DFT results

AlBiS2(110) surface (P2/c) (9.6 Å slab) was studied in r2SCAN+SOC (remark: doubtful: it includes the strain energy of another functional's geometry), where its surface energy per unit area equals 0.51 J m⁻².